At the DFT-r2SCAN level, sigma-5 (210)[001] symmetric tilt grain boundary in fcc Rh with Mn impurity (A = 0.81 nm² per solute) (remark: not checked against measurements; the host has moments that may be an artifact) shows a segregation energy to the free surface, referenced to a substitutional solute in bulk Rh, most favourable site on either fracture surface (negative favours segregation) of -0.60 eV.